* CuLaOSe (space group P4/nmm, No. 129), -2.4% isotropic strain within the (001) plane: GW (G0W0@PBE) calculated band gap 2.56 eV; vs experimental value: unstrained CuLaOSe (ZrCuSiAs type, P4/nmm): band gap = 2.8 eV